crystal  symmetry  functional  computed band gap [eV]
W2CrSe4Te2  P3m1, No. 156  evGW0@r²SCAN  0.71